| formula | case | method | remark | result |
|---|---|---|---|---|
| Al(C2H5)2I(ads) → Al(C2H5)I(ads) + C2H5(ads) on η2-phase CuAl(001), Al/Cu-terminated, Miller indices referred to axes b < c < a | - | RPBE//rev-vdW-DF2 | this method puts whole depositions too far uphill | reaction energy (each species adsorbed separately) -0.29 eV |
| bond scission of adsorbed CH3N(C)CHCH(O)N(CH3)CH3 that gives CH3N(C)CHCH(O)N(CH2)CH3* and H* on cobalt (0001) | - | optB88-vdW//rev-vdW-DF2 | not checked against measurements | reaction energy (each species adsorbed separately) 0.18 eV |
| clean (-111)-oriented slab of monoclinic ZrO2 | ligand transfer O* + TiF4 → O-TiF3* + F*, which hands F to a top Zr atom (originally bonded to 6 O), surface area of 1.33 nm² per cell | r2SCAN+rVV10 | not checked against measurements; the ligand ends on another atom | reaction energy (from the separated reactants to the product, at the best site found) -3.14 eV |
| amorphous WO3 network | reaction W-O + HBr → W-Br + H-O of one molecule with one W-O bond, at one 1.7 Å bond picked for a low transition state, with the attacked W bonded to 5 O, and the leaving O to 1 W | PBE0-D3(BJ) on r2SCAN+rVV10 geometries | the same calculation in r2SCAN+rVV10 missed its lab check on reaction energies; a learned potential made the glass; other bonds change too; its cells are open ones, with large voids; the search is unsure in glasses with a metal; the attacked bond doesn't fully break | reaction energy (from the free gas and the empty glass, negative if favourable) -0.90 eV |
| Ir(100): SiH2OC(CH3)(CHC(CH3)(O))* -> SiHOC(CH3)(CHC(CH3)(O))* + H* | - | optB88-vdW//rev-vdW-DF2 | not checked against measurements | reaction energy (each species adsorbed separately) -1.06 eV |
| sp²-bonded amorphous BN | reaction B-N + HCl → B-Cl + H-N of one molecule with one B-N bond, for one 1.44 Å B–N bond chosen for its low-energy transition state, attacked B coordinated by 3 N, leaving N by 3 B, B–N–B angles 106° and 112° to that bond | PBE0-D3(BJ) on r2SCAN+rVV10 geometries | the same calculation in r2SCAN+rVV10 missed its lab check on reaction energies; the glass is a bond-switching model | reaction energy (from the free gas and the empty glass, negative if favourable) -1.31 eV |
| reaction AlH(hfac)* → Al(hfac)* + H* on Al/Cu-terminated θ-CuAl2(101) | hfac: hexafluoroacetylacetonate | r2SCAN+rVV10//rev-vdW-DF2 | this method puts whole depositions too far uphill | reaction energy (each species adsorbed separately) -0.03 eV |
| the reaction RhO(hfac)* → RhO* + hfac* on Rh(100) | hfac: hexafluoroacetylacetonate | r2SCAN+rVV10//rev-vdW-DF2 | this method puts whole depositions too far uphill | reaction energy (each species adsorbed separately) 0.30 eV |
| reaction CO* → C* + O* on Mo(110) precovered with 2.3 acac per nm² | 1.75 nm² cell, acac: acetylacetonate | r2SCAN+rVV10//rev-vdW-DF2 | not checked against measurements; the layer has a lower arrangement that the search missed | reaction energy (each species adsorbed separately) -2.05 eV |
| reaction HfHCpCl* → HfH(Cp)* + Cl* on Hf/N-terminated HfN(100) | - | rev-vdW-DF2 | this method puts whole depositions too far uphill | reaction energy (each species adsorbed separately) 0.54 eV |
| elementary step RuCl2(CO)3* + H* → RuCl(CO)3* + HCl* on Al/Ru-terminated RuAl(110) | - | RPBE//rev-vdW-DF2 | this method puts whole depositions too far uphill | reaction energy (each species adsorbed separately) 0.97 eV |
| cyclo[CH2CH2CH2CH2CH2CH2]* → cyclo[CH2CH2CH2CH2CH2CH]* + H* on Si/Ti-terminated Ti5Si3(0001) | - | RPBE//rev-vdW-DF2 | not checked against measurements; the program warned about an electronic state | reaction energy (each species adsorbed separately) -1.23 eV |
| reaction Ni(acac)2* + H* → Ni(acac)* + Hacac* on Al-terminated Ni2Al3(10-11) | Hacac: acetylacetone (enol), acac: acetylacetonate | rev-vdW-DF2 | this method puts whole depositions too far uphill | reaction energy (each species adsorbed separately) -0.67 eV |
| Ge(100)-(2×1):H with one H per dimer atom | etch step (*Ge)2GeBr2 → the surface without it + GeBr2(g) (GeBr2 leaving; once the site has reacted with 1 HBr), simulation cell of 1.28 nm² | RPBE//r2SCAN+rVV10 | r2SCAN+rVV10 missed its lab check on desorption | reaction energy (to the separated products) 0.65 eV |
| α-cristobalite SiO2(101) with a single-silanol density of 4.9 nm⁻² | reaction Zr-O-H* + InMe3 → Zr-O-InMe2* + CH4 (next cycle's ligand exchange; following O-H* + ZrCl4 → O-ZrCl3* + HCl and then O-ZrCl3* + H2O → O-ZrCl2(OH)* + HCl and then O-ZrCl2(OH)* + H2O → O-ZrCl(OH)2* + HCl and then O-ZrCl(OH)2* + H2O → O-Zr(OH)3* + HCl; the grafted Zr is bonded to one O and one OH of the surface), in-plane supercell area of 1.63 nm² | rev-vdW-DF2//r2SCAN+rVV10 | not checked against measurements; other bonds change too | reaction energy (from the separated reactants to the separated products) -1.65 eV; reaction energy (from the separated reactants to the adsorbed products, before desorption) -1.75 eV; desorption energy of the gaseous product 0.10 eV |
| hydroxylated hexagonal La2O3(0001) surface with 10.0 OH/nm² | reaction O-H* + WF6 → O-WF5* + HF (first ligand exchange), A = 1.20 nm² per surface cell | RPBE//r2SCAN+rVV10 | not checked against measurements; other bonds change too | reaction energy (from the separated reactants to the separated products) -1.04 eV; reaction energy (from the separated reactants to the adsorbed products, before desorption) -1.25 eV; desorption energy of the gaseous product 0.21 eV |